LDA gives a GaS homobilayer, both layers in the same orientation, stacked AbbA AbbA (at 4 GPa vertical pressure, sites listed from the bottom up, capitals for anions) (remark: not checked against measurements) an energy (enthalpy) relative to AbbA BccB stacking of 226.05 meV per unit cell and an interlayer distance between facing atomic planes of 3.247 Å.